DFT results

ordered Sn₂.₅Ge₀.₅N₄ (Pm, No. 6) / DFT (PBE) (remark: doubtful: it includes the strain energy of another functional's geometry) / energy relative to the composition-weighted average of Ge₃N₄ and Sn₃N₄ in their P63/m forms: 31.16 meV/atom